## ZrSi7C8 [P3m1, trigonal], fixed GeSi7C8 cell
GFN1-xTB (tight binding) results
CBM effective mass: 4.20 mₑ